formula  space group  functional  bulk modulus [GPa]
As2OSe2  P-1  r2SCAN+rVV10  20